Simulation summary

* rhodium thermal ALD on the Rh(111) surface by alternating Rh(CH2CHCH2)3 and NH3 pulses, doses: 10 Pa for 2 s then 100 Pa for 10 s, with 5 s purges: a mean-field microkinetic model on rev-vdW-DF2 (worse than guessing on published processes) (remark: this model missed its lab check; the model has no sink for the precursor's carbon, so any that stays limits growth; self-limited growth) net areal density of Rh atoms added per cycle at 400 °C 1.5 atoms/nm²
* HF* on the Mo/N-terminated β-Mo2N(001) surface: optB88-vdW//rev-vdW-DF2 (remark: the same calculation in rev-vdW-DF2 missed its lab check) adsorption energy E_ads (negative = bound) -0.50 eV
* gas-phase dissociative ionization e⁻ + Hf(OMe)4(CO) → Hf(OMe)3(CO)⁺ + OCH3 + 2 e⁻: PBE0-D3(BJ)//ωB97X-D3(BJ) (remark: not checked against measurements) thermodynamic energy threshold E_thr at 0 K 9.82 eV
* Ti(OiPr)4 adsorbed on bare C54-TiSi2(001), molecular adsorption, coverage 0.64 nm⁻²: rev-vdW-DF2 (remark: not checked against measurements; the thin slab distorts; the surface is metastable, as it has a lower form) adsorption energy (negative if bound) -3.65 eV
* an adatom of Se on the Se face on free-standing monolayer WSSe (Janus 2H): hybrid DFT (HSE06) (remark: such values missed their lab check) (0/-) acceptor level above the valence band 2.31 eV, (0/-) acceptor level below the conduction band -0.07 eV, (0/-1) charge transition level relative to the vacuum level -3.51 eV
* Mo (space group Im-3m), jump of one solute Zn atom into a neighboring Mo vacancy, 2.73 Å jump with fractional vector 0.5, 0.5, 0.5: DFT (PBEsol) (remark: not checked against measurements) migration barrier 0.44 eV
* H loss from Si3H8* to form SiH3SiH2SiH2* and H* on the Si-terminated (112) facet of tetragonal-phase MoSi2 already carrying 16.9 Si adatoms per nm², supercell area of 1.24 nm²: harmonic transition-state theory on optB88-vdW//rev-vdW-DF2 (remark: the same calculation in rev-vdW-DF2 missed its lab check on clean surfaces' barriers; the layer has a lower arrangement that the search missed; the surface itself rearranges; counts from the reactant's rearranged layer) log10 of the reaction probability per gas-surface collision at 300 °C -3.3
* NiAl (space group Pm-3m), [111] tensile test at a constant confining pressure of 8 GPa, other stresses relaxed, stress and strain measured from the hydrostatically compressed state: DFT (r2SCAN) (remark: past the first instability in r2SCAN) Ni-Al bond length (most elongated bond of this type) under a tensile strain of 30% 3.177 Å, Ni-Al bond length (most elongated bond of this type) under a tensile strain of 32.5% 3.238 Å
* TiNi2Cu (space group Pmmn), a < b setting: DFT (r2SCAN) (remark: not checked against measurements) Ti s-orbital share of the PDOS at EF 2 %, PDOS_Ti-p(EF)/ΣPDOS(EF) 1 %, percentage Ti d character of the projected density of states at the Fermi level 36 %, Ni s-orbital share of the PDOS at EF 6 %, PDOS_Ni-p(EF)/ΣPDOS(EF) 6 %, percentage Ni d character of the projected density of states at the Fermi level 35 %
* amorphous In-Ga-Zn oxide (In:Ga:Zn = 1:1:2), 14 O atoms (those within 4 Å of the defect) at an O vacancy holding one H (charge +1; as H on metal; the missing O was bonded to 1 In, 1 Ga and 2 Zn; nearest metals Zn at 1.6 Å, In at 2.0 Å, Ga at 2.5 Å, Zn at 3.1 Å and Zn at 3.3 Å): DFT (r2SCAN) (remark: not checked against measurements; a learned potential made the glass; includes a lasting rearrangement of the glass; without the cell's charged background, about 0.2 eV higher per unit of positive charge) mean initial-state O 1s core-level shift (CLS) in binding energy vs. the same atoms without the defect 0.10 eV
* H/GaN(000-1), neutral Al atom on Ga's site, 0.75 ML H coverage, 1.05 nm² surface cell: rev-vdW-DF2//r2SCAN+rVV10 (remark: r2SCAN+rVV10 missed its lab check) segregation energy from the 6th to the 2nd atomic layer, negative if favorable -0.01 eV, layer-6-to-layer-4 segregation energy, negative values favour segregation 0.00 eV
* gaseous Mo(OC6H5)(OH)F4: ωB97X-D3(BJ) electric dipole magnitude 5.44 D
* gaseous Si(OMe)2(OtBu), name: (tert-butoxo)dimethoxosilicon: B2GP-PLYP-D3(BJ)//ωB97X-D3(BJ) (remark: not checked against measurements) ionization energy without geometry relaxation 7.29 eV, adiabatic ionisation energy 5.71 eV, vertical electron affinity EA_v 0.33 eV, EA (adiabatic) 1.27 eV, VDE (anion) 2.14 eV
* amorphous HfO2 and amorphous SiO2 between TiN(001) electrodes with 1.7 more O per nm², O atom (bonded to 3 Hf at 2.05 to 2.25 Å; 2.8 Å from the defect's centre; 4.3 Å into the amorphous HfO2 from the electrode's outer plane) at N on O's site (2.0 Å into the amorphous HfO2 from the electrode's outer plane) in a stack: r2SCAN ΔSCF (remark: atoms' shifts narrowly missed their lab check; one small model of the interface) O 1s core-level shift (CLS) referenced to the same atom in the defect-free cell -0.18 eV
* LuPd2Si2 (space group I4/mmm): LAK (remark: not checked against measurements) product of bulk resistivity and electron mean free path for current along a, with constant mean free path 14.5 ×10⁻¹⁶ Ω m², ρ₀λ product along c (constant mean free path approximation) 7.51 ×10⁻¹⁶ Ω m², orientation-averaged ρ₀λ figure of merit in the constant-mean-free-path approximation 11.1 ×10⁻¹⁶ Ω m²
* bare α-Al2O3(0001), C atom (in C6H18N3Zr; bonded to 3 H and N; C-N 1.47 Å; one of 5 alike) of reacted ZrCp(NMe2)3 (split into C6H18N3Zr (on Al and O) and C5H5 (on Al)), coverage 0.73 per nm²: r2SCAN ΔSCF on r2SCAN+rVV10 geometries (remark: its lab check passed, but had no case like this; other products may be lower) BE(C 1s) relative to E_vac of the surface prior to adsorption (single-line experimental calibration) 290.87 eV
* 3C-SiC (space group F-43m), Cd on Si's site, charge +1, 3 unpaired electrons, no free-carrier scattering, 1e20 defects/cm³: PBEsol (partly with r2SCAN force constants) + T-matrix and Boltzmann transport (remark: the same calculation in r2SCAN missed its lab check on dopants that give free carriers; the defect's scattering is probably a little low; leaves out scattering by the defect's spin or reorientation; from a small supercell, whose images affect the defect strongly; sensitive to a small gap between the defect's levels) mean phonon scattering rate at 2 THz due solely to defect-induced IFC changes 0.32 ns⁻¹, mean phonon scattering rate at 3 THz due solely to defect-induced IFC changes 1.7 ns⁻¹, mean phonon scattering rate at 4 THz due solely to defect-induced IFC changes 6.3 ns⁻¹, mean phonon scattering rate at 6 THz due solely to defect-induced IFC changes 82 ns⁻¹, mean phonon scattering rate at 8 THz due solely to defect-induced IFC changes 140 ns⁻¹, mean phonon scattering rate at 12 THz due solely to defect-induced IFC changes 82 ns⁻¹
* reaction [TaO(OH)3(H2O)2] + C4H6O5 ⇌ [Ta(C4H4O5)(OH)3(H2O)] + 2 H2O in aqueous solution, ligand, in any protonation state: L-malate: r2SCAN-D4/SMD//B3LYP-D4 with no outer waters (remark: not checked against measurements, and ωB97M-V/SMD's mean absolute error on binding constants is 8.1 log units) logarithm of the equilibrium constant (log_10 K) at 25 °C 11.0
* HCOOH bound to hydroxylated monoclinic HfO2(-111), areal OH densities: terminal 2.3/nm², bridging 2.3/nm², molecular adsorption, coverage 0.76 nm⁻²: r2SCAN+rVV10 (remark: at best metastable, as a reacted form is lower in r2SCAN+rVV10) E_def(surface) 0.31 eV, deformation energy of the adsorbate 0.20 eV, interaction energy (E_int) of the distorted fragments, adsorbate and surface -1.99 eV, non-local dispersion part of the adsorption energy -0.25 eV, adsorption ΔZPE 0.05 eV, ω_max of the adsorbate (harmonic) 3093 cm^-1
* amorphous phase of InGaZnO4 (270 K/ps quench), O atom (bonded to 2 In and 1 Zn; 2.73 Å from the defect) at interstitial H (charge -1; as H on metal; nearest metals In at 1.8 Å, In at 2.8 Å, Zn at 3.1 Å, Ga at 3.1 Å and Zn at 3.3 Å): DFT (r2SCAN) (remark: such values missed their lab check; a learned potential made the glass; usually not the lowest form at this charge) ¹⁷O quadrupolar coupling constant C_Q 4.23 MHz, EFG asymmetry parameter η 0.45
* the gas-phase dissociation Y(OMe)2⁺ → Y(OMe) + OCH3⁺ (rearranged): ωB97M-V//ωB97X-D3(BJ) (remark: not checked against measurements) 0 K dissociation energy 6.04 eV
* fluorinated bixbyite Y2O3(111), with 9.3 F per nm², surface Y atom (bonded to 4 O and 2 F; 0.9 Å below the surface's top heavy atom): PBEsol ΔSCF on r2SCAN+rVV10 geometries (remark: its lab check passed, but had no case like this; one of several forms of this termination; its calibration, in a metal, may not carry over; less sure for a transition metal in a compound) vacuum-referenced Y 3d5/2 core-level binding energy calibrated against one experimental peak 161.82 eV
* Ge(110)-H surface, neutral Si atom on Ge's site, 1.36 nm² supercell: ωB97M-V//r2SCAN+rVV10 (remark: r2SCAN+rVV10 missed its lab check) E_seg(6→surface), negative = favourable -0.15 eV, segregation energy from the 6th to the 2nd atomic layer, negative if favorable -0.01 eV, E_seg (layer 6 → layer 3), negative if favorable 0.00 eV, layer-6-to-layer-4 segregation energy, negative values favour segregation 0.00 eV
* diamond cubic Si (space group Fd-3m), interstitial Pd, in its lowest form at each charge: DFT (r2SCAN) diagonal component of the isotropic elastic dipole tensor, P11 = P22 = P33 (charge state 0, positive for lattice expansion) 4.7 eV